{"compound": "hexagonal ordered W0.5Mo0.5PBr", "space_group": "P-6m2, #187", "system": "on the lattice of WMoP2I2", "method": "PBE+D3(BJ)", "avg. NN distance rNN [Å]": 2.553, "Br-site bond length averaged over the 3 nearest neighbours [Å]": 2.659}
{"compound": "In2Al2As2SbP", "space_group": "Pm", "system": "+2% biaxial strain in the (100) plane, other dimensions held", "method": "DFT (PBE)", "avg. NN distance rNN [Å]": 2.556, "minimum first-shell distance around P [Å]": 2.442, "longest P–neighbour distance in the first coordination sphere [Å]": 2.671}
{"compound": "ZnO", "system": "2D form, on the lattice of NiO", "method": "DFT (LDA)", "avg. NN distance rNN [Å]": 1.898, "Zn-site bond length averaged over the 4 nearest neighbours [Å]": 1.898}
{"compound": "trigonal ordered Ge0.25Si0.75O2", "space_group": "P3, #143", "system": "+2% biaxial strain in the (10-10) plane, other dimensions held", "method": "DFT (PBE)", "avg. NN distance rNN [Å]": 1.652, "minimum first-shell distance around O [Å]": 1.635, "longest O–neighbour distance in the first coordination sphere [Å]": 1.771}
{"compound": "B2 NiGa", "space_group": "Pm-3m, #221", "method": "DFT (PBE)", "avg. NN distance rNN [Å]": 2.529, "unit-cell edge length a [Å]": 2.921, "Ni-site bond length averaged over the 8 nearest neighbours [Å]": 2.529, "measured": "a = 2.879 Å (β, CsCl type)"}
{"compound": "hexagonal CaCdGeP2", "space_group": "P63mc, #186", "system": "+2% uniaxial strain along [11-20], other dimensions held", "method": "DFT (PBEsol)", "avg. NN distance rNN [Å]": 2.578, "minimum first-shell distance around Cd [Å]": 2.518, "longest Cd–neighbour distance in the first coordination sphere [Å]": 2.668}
{"compound": "trigonal Mo7CrN8", "space_group": "P3m1, #156", "system": "+3.6% biaxial strain in the (0001) plane, other dimensions held", "method": "DFT (PBEsol)", "avg. NN distance rNN [Å]": 2.124, "minimum first-shell distance around Cr [Å]": 2.054, "longest Cr–neighbour distance in the first coordination sphere [Å]": 2.254}
{"compound": "rhombohedral In3ScO6", "space_group": "R3, #146", "system": "on the lattice of In3GaO6", "method": "DFT (PBE)", "avg. NN distance rNN [Å]": 2.090, "Sc-site bond length averaged over the 6 nearest neighbours [Å]": 2.119}
{"compound": "Pb5S3Te2", "space_group": "I4/mmm", "system": "+1.5% biaxial strain in the (110) plane, other dimensions held", "method": "DFT (LDA)", "avg. NN distance rNN [Å]": 2.955, "minimum first-shell distance around Te [Å]": 3.066, "longest Te–neighbour distance in the first coordination sphere [Å]": 3.326}
{"compound": "rhombohedral ordered In0.5Al0.5Bi", "space_group": "R3m, #160", "system": "on the lattice of InAlSb2", "method": "DFT (PBEsol)", "avg. NN distance rNN [Å]": 2.708, "Bi-site bond length averaged over the 4 nearest neighbours [Å]": 2.748}
{"compound": "trigonal TiGe3C4", "space_group": "P3m1, #156", "system": "on the lattice of TiSi3C4", "method": "DFT (LDA)", "avg. NN distance rNN [Å]": 1.902, "Ge-site bond length averaged over the 4 nearest neighbours [Å]": 1.907}
{"compound": "27R-SiC", "space_group": "R3m", "system": "+3% biaxial strain in the (0001) plane, other dimensions held", "method": "DFT (r2SCAN)", "avg. NN distance rNN [Å]": 1.902, "minimum first-shell distance around C [Å]": 1.898, "longest C–neighbour distance in the first coordination sphere [Å]": 1.932}